- Sr6ScGa(BO3)6 [R-3], (11-20) surface: G0W0 from r2SCAN, with the vacuum from r2SCAN (remark: about 2.2 eV more on a face of like energy) electron affinity χ at the G_0W_0 level -1.84 eV, E_vac − E_VBM (G0W0, lowest-energy surface) 6.02 eV
- Sr6CdSn(BO3)6 [No. 148], (11-20) slab: G0W0 from r2SCAN, with the vacuum from r2SCAN (remark: about 2.3 eV more on a face of like energy) electron affinity χ at the G_0W_0 level -0.49 eV, E_vac − E_VBM (G0W0, lowest-energy surface) 6.12 eV
- magnesium sulfide (MgS) [No. 216], (110) slab: G0W0 from r2SCAN, with the vacuum from r2SCAN electron affinity χ at the G_0W_0 level 2.59 eV, E_vac − E_VBM (G0W0, lowest-energy surface) 8.16 eV
- barium zirconium borate (BaZr(BO3)2) [No. 167], (0001) slab: G0W0 from r2SCAN, with the vacuum from r2SCAN (remark: about 2.8 eV more on a face of like energy) electron affinity χ at the G_0W_0 level -1.21 eV, E_vac − E_VBM (G0W0, lowest-energy surface) 5.94 eV